compound, space group, case, method, remark, result
CaAu4Ag2, I4/mmm, "neutral Ag interstitial, 28-atom cell", LDA, -, density of states within about 0.4 eV of the Fermi energy 0.302 states/eV per atom
HfN2Ti, R-3m, -, PBEsol+DMFT, -, calculated Eg 0.00 eV
BaAgCrTe3, P21/m, "(001) surface, 9.5 Å film", WC, -, vacuum work function 5.03 eV
AlBaSrZn, R3m, -, PBEsol, -, formation energy from the elements -0.15 eV per atom
AlAs3Ga3P, P3m1, "(11-20) face, t_film = 4.0 Å", r2SCAN, -, γ_surf 0.58 J/m^2
AgBaBi, P6_3/mmc, "(11-20) face, t_film = 9.8 Å", PBEsol, -, average distance from each atom to its closest neighbor 2.990 Å; film thickness (nucleus to nucleus) 7.648 Å; minimum distance between any two atoms 2.746 Å
S6Sc5Y, C2/m, -, PBEsol, -, bulk modulus B 108 GPa
Ag3AsO8PSc, Cm, -, PBEsol, -, one-third of the trace of the high-frequency dielectric tensor 4.466; polarization-averaged long-wavelength refractive index 2.113
Ge6Ti5Zr5, Amm2, "arsenic replacing germanium (site 1 of 4), 1 out of 12", HISS, -, density of states within about 0.4 eV of the Fermi energy 0.380 states/eV per atom
AlAu2BaGa, Cmme, -, r2SCAN, -, density of states within about 0.4 eV of the Fermi energy 0.521 states/eV per atom
MnSe4Sn, P2/m, "nanosheet, N = 3 layers", HSE06, -, magnetic moment per atom 0.50 μB per atom
AlCTi2 MAX phase, P6_3/mmc, "cobalt replacing titanium, 1 out of 16", HSE06, -, energy of substitution 3.25 eV
GeV5, Cmmm, -, HSE06, -, calculated Eg 0.00 eV
Cr2O6SnZn, R3, "nitrogen replacing oxygen (site 2 of 2), 1 out of 24", r2SCAN, -, a-axis length 5.132 Å; cell parameter along the c axis 13.72 Å; average nearest-neighbor distance at the 4-coordinate dopant site 2.022 Å; atomic volume change ΔΩ/Ω0 -0.128 %
Ba3Fe2O8, R-3m, -, r2SCAN, -, V/N 15.6 Å³/atom
CaMnRuSi2, I-4m2, "(100) face, t_film = 6.0 Å", PBEsol+DMFT, -, maximum long-time d-shell magnetic moment in the paramagnetic phase 3.438 μ_B; largest instantaneous d-shell moment m_inst 3.584 μ_B
Al4As8GaIn3, Pm, -, r2SCAN, -, calculated Eg 1.04 eV
Cd2GaZr5, I4/mcm, -, r2SCAN, -, formation energy from the elements -0.23 eV per atom
Cu2Ti3W, P4/mmm, "palladium replacing copper, 25% Pd-doped", PBEsol, -, density of states within about 0.4 eV of the Fermi energy 1.072 states/eV per atom
NpO2F2 (neptunyl fluoride), R-3m, "nanosheet, N = 2 layers", rev-vdW-DF2, doubtful, calculated Eg 0.00 eV
Ag3Au2Zn6, -, "(001) surface slab, roughly 10 angstroms thick, using the ordered phase's crystallographic axes, outermost gold atoms replaced by platinum", HSE06, -, calculated Eg 0.00 eV
Al2BaGe2La, P-3m1, "nickel replacing aluminum, 1 out of 8", HSE06, -, density of states within about 0.4 eV of the Fermi energy 0.355 states/eV per atom
SbTaTi2, P4/mmm, -, r2SCAN, -, V/N 18.0 Å³/atom
Ca2Cu3O5, Cmmm, "(100) face, t_film = 3.8 Å", r2SCAN, -, average distance from each atom to its closest neighbor 1.960 Å; film thickness (nucleus to nucleus) 2.338 Å; minimum distance between any two atoms 1.853 Å